DFT results

Task: estimate the r²SCAN result for Ta3Lu in contact with a-HfO2 (remark: a learned potential made the glass).
Answer: separated-electrode WF 3.268 eV and W_sep (unrelaxed) 3.752 J/m2

Q: What does r²SCAN with HSE06 band edges give for crystalline Cu in contact with a-ZrO2, interfacial oxygen 2 nm⁻² (remark: a learned potential made the glass; doubtful)?
A: The p-SBH is 2.927 eV.

Q: What does r²SCAN+rVV10 give for InGaZnO4(11-20) deposited on BaF2(111)?
A: The work of separation W_sep is 0.90 J/m2, the shortest nearest-neighbor distance across the interface is 1.98 angstrom and the interface dipole (ID) is 1.17 eV.

Task: estimate the r²SCAN+rVV10 result for Pt2Te3(0001) deposited on SiC(110) (F-43m) (remark: this method failed a lab check: work of separation).
Answer: work of separation W_sep 0.57 J/m2